DFT results

| crystal | functional | crystallographic density D_x [g/cm3] | atomization energy per atom [eV per atom] | total density of states (TDOS) at E_F [per eV per atom] |
|---|---|---|---|---|
| cubic CsHgCl3 | r²SCAN+rVV10 | 4.96 | 2.59 | 0.037 |